Computed values

MoIrCuAl3 [P2/m] was studied in PBEsol, where its mean distance between the molybdenum site and the 10 closest atoms equals 2.611 Å.